Computed values

Neutral interstitial boron (B<sub>i</sub>) in Zr<sub>3</sub>Pt<sub>4</sub>Si<sub>4</sub> (space group Immm) (33-atom supercell, elemental reference states) was studied in r2SCAN, where its formation energy equals 2.30 eV.
Zr<sub>3</sub>SSe<sub>4</sub>Te (space group P3m1) was studied in vdW-DF2 (remark: doubtful: the average over energy may be far from the value at the Fermi level itself, and can even change the other way), where its N(E) within ~0.4 eV of E<sub>F</sub> equals 0.185 states/eV per atom.
A scandium-on-titanium substitution (Sc<sub>Ti</sub>) in MAX-phase Ti<sub>2</sub>GaC (on 1 of 16 sublattice sites) was studied in r2SCAN, where its N(E) within ~0.4 eV of E<sub>F</sub> equals 0.371 states/eV per atom.
A sulfur-on-phosphorus substitution (S<sub>P</sub>) in ordered Ga<sub>0.75</sub>Al<sub>0.25</sub>P<sub>0.25</sub>As<sub>0.75</sub> (space group P3m1) (on 1 of 4 sublattice sites) was studied in HSE12 (remark: doubtful), where its computed widest band gap in the vicinity of the Fermi level equals 1.257 eV, its net magnetic moment of the simulation cell (spin only) equals 0.000 μB and its highest spin moment of any atom equals 0.000 μB.